| Formula | Case | Theory | Remark | lg(r<sub>net</sub> / s⁻¹) per site, competing pathways excluded, T = 150 °C | lg(r<sub>net</sub> / s⁻¹) per site, competing pathways excluded, T = 250 °C | lg(r<sub>net</sub> / s⁻¹) per site, competing pathways excluded, T = 350 °C |
|---|---|---|---|---|---|---|
| TiN (100), bare | reaction [C4H9S]* + Mo(NMe2)4 → NMe2* + [C4H9S]Mo(NMe2)3 (Mo(NMe2)4 = tetrakis(dimethylamido)molybdenum) at a full inhibitor layer of butanethiol (bound by BuSH → C4H9S* + ½ H2; 5.6 per nm²), less one molecule per cell,, at a gas pressure of 10 Pa, in a 1.78 nm² simulation cell | transition-state theory on optB88-vdW//r2SCAN+rVV10 | not checked against measurements; from a constrained structure, not a true saddle; its electronic state is in doubt; the final products' energy is unknown; the reference layer relaxed to a lower form; with estimated vibrations | -43.6 | -36.6 | -31.8 |